DFT results

LiTi3N4 [Cmmm] | r2SCAN+DMFT at 600 K with no U on the anions, paramagnetic | DMFT energy of the lowest plasmon for the most conductive or the average polarisation: 1.44 eV